trigonal LiCr(TeO₃)₂ (space group P3, trigonal) was studied in r2SCAN+U, for one domain at 0 K, where its absolute value of the piezoelectric charge constant d33 along the c axis equals 11.6 pC/N. Within r2SCAN, for one domain at 0 K, monoclinic LiYMgMoN₄ (space group Pc, monoclinic) is found to have an absolute value of the piezoelectric charge constant d33 along the c axis of 183.9 pC/N.